Calculated properties

Within r²SCAN+rVV10, K2NiVSe4 in Fddd is found to have an electron effective mass along the a axis of 3.6 m0 and a me* along b of 14 m0.